Simulation summary

Calculations on one Ga atom on free-standing monolayer h-BN with a 21.8° tilt boundary of pentagons and heptagons, with B-B bonds with RPBE on r²SCAN+rVV10 geometries (remark: not checked against measurements) yield a through-layer migration barrier for an atom landing on the upper face, relative to its landing site of 4.59 eV and a penetration barrier from below, relative to the landing site of 4.25 eV.

With r²SCAN+rVV10, we obtain for single Pt atom on freestanding monolayer 1H-MoS2 with a V_Mo defect (remark: not checked against measurements; a trap on the path costs more to leave; leaving the opening costs more) a ΔE‡ for passage through the sheet, relative to the landing site of 0.00 eV.

Calculations on Mn (single atom) / free-standing 1L h-BN with one V_N with rev-vdW-DF2 on r²SCAN+rVV10 geometries (remark: not checked against measurements; the top is a crossing of two electronic states; assumes that the spin changes freely) yield a through-layer migration barrier for an atom landing on the upper face, relative to its landing site of 2.79 eV and a penetration barrier from below, relative to the landing site of 2.79 eV.

With HSE06+rVV10 on r²SCAN+rVV10 geometries, we obtain for one K atom on a substrate-free 1T-PtS2 single layer with an isolated S vacancy in the upper atomic plane of S (remark: not checked against measurements) a through-layer migration barrier for an atom landing on the upper face, relative to its landing site of 5.16 eV and a penetration barrier from below, relative to the landing site of 5.03 eV.

Calculations on single Ti atom on free-standing monolayer 1H-MoTe2 with one Te of the top layer substituted by O with r²SCAN+rVV10 (remark: not checked against measurements; a trap on the path costs more to leave; assumes that the spin changes freely) yield a through-layer migration barrier for an atom landing on the upper face, relative to its landing site of 2.27 eV and a penetration barrier from below, relative to the landing site of 1.73 eV.

Calculations on a lone Ga atom on free-standing graphene with a triangular tetravacancy (central C and its three neighbours missing) singly H-terminated at its 6 rim sites with RPBE on r²SCAN+rVV10 geometries (remark: not checked against measurements) yield a ΔE‡ for passage through the sheet, relative to the landing site of 1.54 eV.

With HSE06+rVV10 on r²SCAN+rVV10 geometries, we obtain for Co adatom on freestanding pristine 1H-WSe2 monolayer, biaxially stretched by 2% (remark: not checked against measurements; a trap on the path costs more to leave) a ΔE‡ for passage through the sheet, relative to the landing site of 0.83 eV.

With r²SCAN+rVV10, we obtain for single Ti atom on freestanding 1H-phase MoSe2 monolayer with two Se vacancies on opposite faces at nearest sites (remark: not checked against measurements; leaving the opening costs more) a ΔE‡ for passage through the sheet, relative to the landing site of 2.23 eV.

Calculations on single-atom Cs on a suspended graphene sheet with a 4N-substituted divacancy rim with rev-vdW-DF2 on r²SCAN+rVV10 geometries (remark: not checked against measurements) yield a ΔE‡ for passage through the sheet, relative to the landing site of 7.70 eV.

With HSE06+rVV10 on r²SCAN+rVV10 geometries, we obtain for free-standing monolayer 1H-MoS2 with one Nb_Mo substitutional defect and one adsorbed Ag atom (remark: not checked against measurements) a ΔE‡ for passage through the sheet, relative to the landing site of 7.06 eV.

With RPBE on r²SCAN+rVV10 geometries, we obtain for one K atom on free-standing pristine monolayer 1T-TiS2 (remark: not checked against measurements) a ΔE‡ for passage through the sheet, relative to the landing site of 5.52 eV.

Calculations on one Ni atom on a substrate-free 1T-TiS2 single layer with an isolated S vacancy in the upper atomic plane of S with RPBE on r²SCAN+rVV10 geometries (remark: not checked against measurements) yield a through-layer migration barrier for an atom landing on the upper face, relative to its landing site of 1.10 eV and a penetration barrier from below, relative to the landing site of 1.67 eV.